{"compound": "Mg2Zn2Al intermetallic", "system": "(100)-oriented slab, about 13 Å thick (on the ordered crystal's own axes), with Ca for the outermost Mg", "method": "mBEEF", "density of states within about 0.2 eV of the Fermi energy [states/eV per atom]": 0.402}
{"compound": "HP-clinoenstatite magnesium metasilicate", "method": "PBEsol0", "calculated maximum gap around the Fermi energy [eV]": 7.280, "calculated E_LUMO − E_HOMO [eV]": 7.280, "measured": "MgSiO3 (enstatite, Pbca): band gap 8.8 eV (300 K, normal-incidence specular reflectance)"}
{"compound": "CsVSe2 (cesium vanadium selenide)", "space_group": "C2/c, monoclinic", "system": "(001) slab, 10.6 Å film", "method": "r2SCAN+D3(BJ)-ATM", "remark": "doubtful: it includes the strain energy of another functional's geometry", "specific surface energy [J m⁻²]": 0.5}
{"compound": "Cs2MoF6 (cesium molybdenum fluoride)", "space_group": "P-3m1, trigonal", "method": "HSE06", "calculated maximum gap around the Fermi energy [eV]": 4.013, "calculated E_LUMO − E_HOMO [eV]": 2.232, "largest single-site spin moment (m_max) [μB]": 1.288}
{"compound": "LiNi2Si (lithium nickel silicide)", "system": "(110)-oriented slab, about 10 Å thick, with Cu for the outermost Li", "method": "r2SCAN", "density of states within about 0.2 eV of the Fermi energy [states/eV per atom]": 0.518}
{"compound": "RuPt4Pd3 intermetallic", "space_group": "I4/mmm, tetragonal", "system": "(100) slab, 7.7 Å film", "method": "HSE06", "electron work function [eV]": 5.3}
{"compound": "Np4As3P", "space_group": "Im-3m, cubic", "method": "AM05", "remark": "doubtful: it includes the strain energy of another functional's geometry", "energy of mixing ΔE_mix (reference states: NpAs and NpP, both in space group Pm-3m) [meV/atom]": 13.28}
{"compound": "FeGaAl intermetallic", "space_group": "I4mm, tetragonal", "system": "(110) slab, 10.7 Å film", "method": "r2SCAN", "largest single-site spin moment (m_max) [μB]": 2.416}